{"formula": "As3 B1 In4 P2", "sg": "R3m, rhombohedral", "xc": "HSE06 hybrid DFT", "calculated bandgap [eV]": 0.00}